formula, case, method, remark, segregation energy of the defect from the TiSi2 lattice interior (negative = trapped at the boundary) [eV]
diffusion of the pair of substitutional C and a vacancy on Si sites along the (113) twin boundary in C54 TiSi2, conventional cell with a the shortest and c the longest edge, RPBE, not checked against measurements; may depend on the cell's width, -2.34